{"formula": "hexagonal Zr5Ge3", "sg": "P63/mcm, no. 193", "case": "spin-orbit: if heavy", "xc": "r²SCAN", "ρ(300 K) for 8 nm × 8 nm wire (r2SCAN, SOC-corrected where applicable) [uOhm cm]": 34.7}
{"formula": "orthorhombic Nd14Cu2P6S7", "sg": "Pmmm, no. 47", "xc": "r²SCAN", "ratio of the second-largest to the largest principal plasma energy": 0.95, "integrated solar absorptance A_sol of an optically flat surface [%]": 51, "visible light transmittance of a film 10 nm thick [%]": 63, "plasmonic figure of merit −ε′/ε″ at 633 nm": 0.05, "R at 633 nm [%]": 32, "difference in %R between polarizations (λ = 633 nm) [points]": 17}
{"formula": "trigonal Sc4MgB4ON2", "sg": "P-3m1, no. 164", "case": "spin-orbit: if heavy", "xc": "r²SCAN", "phonon-limited electrical resistivity at room temperature in the lowest-resistivity direction [uOhm cm]": 16.99, "ρ_max/ρ_min over crystal directions": 407.85, "electrical resistivity due to phonon scattering at 77 K in the Ziman approximation, using r2SCAN with any correction for spin-orbit interaction [uOhm cm]": 0.84, "r2SCAN phonon-limited temperature coefficient of resistivity α at room temperature with any correction for spin-orbit coupling [% per K]": 0.518, "Drude momentum relaxation time of electrons at room temperature in r2SCAN, with any spin-orbit coupling correction included [fs]": 18.9, "plasma frequency (r2SCAN, with any SOC correction) [eV]": 3.19}
{"formula": "Ca3Au7Sn2Ge2", "sg": "Imm2", "xc": "r²SCAN", "mass density [g cm⁻³]": 10.57, "decomposition energy ΔE_d (compound minus competing phases) [meV per atom]": 11, "cohesion energy [eV atom⁻¹]": 3.72, "DOS at E_F [per eV per atom]": 0.34}
{"formula": "rhombohedral ScInSe2", "sg": "R-3m, no. 166", "xc": "HSE06 with spin-orbit coupling where it matters, at 300 K", "electron density-of-states effective mass (HSE06) [m0]": 1.84}
{"formula": "rhombohedral ordered Mg0.5Cd0.5O", "sg": "R-3m, no. 166", "xc": "HSE", "computed electronic band gap [eV]": 2.93}
{"formula": "mullite-type BiMn2O5", "xc": "r2SCAN+U", "shear modulus of elasticity [GPa]": 72, "E-modulus [GPa]": 185}
{"formula": "triclinic Ca6Ta7N14", "sg": "P-1, no. 2", "xc": "r²SCAN", "formation energy from the elements [eV atom⁻¹]": -1.42}